First-principles data

An O atom (bonded to 1 In, 2 Ga and 1 Zn at 1.90 to 2.17 Å) (the higher in coupling of 2 such) in amorphous InGaZnO4 of low density (5.53 g/cm³) (defect-free, quenched sample 5) was studied in HSE06 on r2SCAN geometries (remark: such values missed their lab check; a learned potential made the glass), where its quadrupole coupling C_Q of ¹⁷O equals 2.49 MHz.